Calculated properties

| compound | symmetry | system | method | remark | result |
|---|---|---|---|---|---|
| ZnCu₃MnHf | R3m, No. 160 | - | LAK | not the ground state | density of states N(E) averaged over approximately E_F ± 0.4 eV 0.548 states/eV per atom; spin polarization around the Fermi energy -46.51 %; maximum site-projected spin moment 3.700 μB |
| Pt₉NiMn₂ | P3̄m1, No. 164 | +2.4% biaxial strain in (0001), no Poisson relaxation | v2-sregTM | - | density of states N(E) averaged over approximately E_F ± 0.4 eV 0.943 states/eV per atom; spin polarization around the Fermi energy -7.09 %; maximum site-projected spin moment 3.828 μB |
| VTaNbC3 | C2 | - | DFT-LDA | - | density of states N(E) averaged over approximately E_F ± 0.4 eV 0.464 states/eV per atom |
| Ba₂Br₅ | Ibam, No. 72 | under biaxial strain of -0.75% in the (001) plane | HSE06 hybrid DFT | - | density of states N(E) averaged over approximately E_F ± 0.4 eV 0.172 states/eV per atom; ΔE vs. the undeformed cell 0.594 meV atom⁻¹; direction-averaged in-plane stress σ_ip (positive for tension) -0.395 GPa |
| Pt₆CoFe₂Hf₃ | C2/m, No. 12 | - | r2SCAN meta-GGA | - | density of states N(E) averaged over approximately E_F ± 0.4 eV 0.495 states/eV per atom; spin polarization around the Fermi energy -57.29 %; maximum site-projected spin moment 2.658 μB; ΔE_mix vs. P4/mmm HfCoPt₂ and P4/mmm HfFePt₂ 8.964 meV atom⁻¹ |
| FeMn4 | I4/m | at 4 GPa | MS-B86bl | - | density of states N(E) averaged over approximately E_F ± 0.4 eV 0.929 states/eV per atom; maximum site-projected spin moment 2.046 μB |
| WVMoCr | P4mm | - | DFT (PBEsol) | - | density of states N(E) averaged over approximately E_F ± 0.4 eV 0.576 states/eV per atom; Γ-point frequency of the computational cell's topmost phonon branch 334.8 cm⁻¹; ΔE_mix vs. P4mm WMo₂Cr and P4mm WV₂Cr -45.41 meV atom⁻¹ |
| AlB2-type hafnium diboride | P6/mmm, No. 191 | - | rMS-RPBEl | - | density of states N(E) averaged over approximately E_F ± 0.4 eV 0.098 states/eV per atom |
| GaRu₂Hf | Immm, No. 71 | - | r2SCAN meta-GGA | - | density of states N(E) averaged over approximately E_F ± 0.4 eV 0.838 states/eV per atom; Γ-point frequency of the computational cell's topmost phonon branch 212.1 cm⁻¹ |
| Pt4SiGe3 | Pm | - | r²SCAN+SOC | - | density of states N(E) averaged over approximately E_F ± 0.4 eV 0.255 states/eV per atom; ΔE_mix vs. Pnma PtSi and Pnma PtGe 3.411 meV atom⁻¹ |
| Zr4Ta4Se3S | I4mm | on the lattice of Ti4Ta4Se3S | rVV10 | - | density of states N(E) averaged over approximately E_F ± 0.4 eV 0.528 states/eV per atom |
| WF₅ (tungsten pentafluoride) | C2/c, No. 15 | under biaxial strain of -1.2% in the (001) plane | rVV10 | - | density of states N(E) averaged over approximately E_F ± 0.4 eV 0.595 states/eV per atom; ΔE vs. the undeformed cell 0.511 meV atom⁻¹; direction-averaged in-plane stress σ_ip (positive for tension) -0.503 GPa |
| Pb₃Ti₄Y₄Ge | I4mm, No. 107 | - | HSE06 hybrid DFT | - | density of states N(E) averaged over approximately E_F ± 0.4 eV 0.405 states/eV per atom; spin polarization around the Fermi energy -19.08 %; maximum site-projected spin moment 0.962 μB |
| HfCo₂Ge₂ | I4/mmm, No. 139 | - | r2SCAN meta-GGA | - | density of states N(E) averaged over approximately E_F ± 0.4 eV 0.592 states/eV per atom; Γ-point frequency of the computational cell's topmost phonon branch 350.2 cm⁻¹ |
| TaNb2Mo2Rh | I4mm | - | WC | - | density of states N(E) averaged over approximately E_F ± 0.4 eV 0.714 states/eV per atom |
| Fe₂LaSrO₆ | Fm3̄m, No. 225 | - | HSE06 hybrid DFT | - | density of states N(E) averaged over approximately E_F ± 0.4 eV 0.083 states/eV per atom; spin polarization around the Fermi energy 99.98 %; Voigt–Reuss–Hill shear modulus 92.95 GPa; VRH-averaged elastic modulus E 238.6 GPa; Γ-point frequency of the computational cell's topmost phonon branch 673.6 cm⁻¹; maximum site-projected spin moment 3.906 μB |